Calculated properties

According to r2SCAN, WNi2Zn (P4/mmm) has a worst-axis resistivity scaling figure of merit ρ0 × λ of 11.6 ×10⁻¹⁶ Ω m². According to r2SCAN, HfTi2Pt9 (P4/mmm) has a worst-axis resistivity scaling figure of merit ρ0 × λ of 64.3 ×10⁻¹⁶ Ω m². At the r2SCAN level, Y2Ni3Sn5 (Cmc21) shows a worst-axis resistivity scaling figure of merit ρ0 × λ of 55.3 ×10⁻¹⁶ Ω m². At the r2SCAN level, Sr2PtGe3 (Pmm2) shows a worst-axis resistivity scaling figure of merit ρ0 × λ of 33.1 ×10⁻¹⁶ Ω m². According to r2SCAN, LaPd2Zn9 (I41/amd) has a worst-axis resistivity scaling figure of merit ρ0 × λ of 22.5 ×10⁻¹⁶ Ω m². At the r2SCAN level, Y2RhIr3Ge4 (P-4m2) shows a worst-axis resistivity scaling figure of merit ρ0 × λ of 43.9 ×10⁻¹⁶ Ω m². At the r2SCAN level, Hf4Se5S (C2/m) shows a worst-axis resistivity scaling figure of merit ρ0 × λ of 288 ×10⁻¹⁶ Ω m². According to r2SCAN, Y3FeC3 (Cmcm) has a worst-axis resistivity scaling figure of merit ρ0 × λ of 49.7 ×10⁻¹⁶ Ω m².